amorphous SiO2 with 4.1 OH per nm², reaction [C4H10O3P]* + Mo(cht)(CO)3 → [C4H10O3P]Mo(cht)(CO)2* + CO (Mo(cht)(CO)3 = tricarbonyl(cycloheptatriene)molybdenum) at a full inhibitor layer of butylphosphonic acid (bound by BuPO3H2 + OH* → PC4H10O3* + H2O; 3.4 per nm²), less one molecule per cell,, 1.45 nm² cell, gas at 10 Pa by transition-state theory on ωB97M-V//r2SCAN+rVV10 (remark: not checked against measurements; an unconfirmed saddle; one patch of a glass that a learned potential made; the slab has a lower form; with estimated vibrations) -> kB T² d ln k/dT for the reaction from the adsorbed state at 250 °C 1.25 eV, log10 of the rate constant from the adsorbed state in s⁻¹ at 250 °C 1.2, lg(k_rev/s⁻¹), T = 250 °C 7.2, log10 of the probability of reaction per gas-surface collision at 250 °C -10.3